[DFT (PBEsol)] monoclinic HfO2 (P21/c): electron effective mass m* = 1.26 m_0
[PET-OMAD-S+D3(BJ) (machine-learned potential)] rubidium cadmium antimonide RbCdSb (P4/nmm, no. 129): mean atomic volume = 30.6 Å³ per atom
[SevenNet-0+D3(BJ) (machine-learned potential)] barium zirconium lead oxide Ba₃ZrPb₂O₉ (P3̄m1, no. 164) (remark: without LO-TO splitting): maximum zone-center phonon frequency (no LO-TO splitting) = 701 cm⁻¹
[rev-vdW-DF2] ordered Sb₂Se₀.₅Te₂.₅ (R3̄m, no. 166): mean atomic volume = 31.7 Å³ per atom